Within GGA-PBE, InGa3P2Sb2 (R3m) is found to have a formation energy of -0.19 eV atom⁻¹.
Within SevenNet-0 (machine-learned potential), Mo5Se6Te4 (P3m1) (remark: doubtful: it includes the strain energy of another functional's geometry) is found to have a formation energy of -0.53 eV atom⁻¹.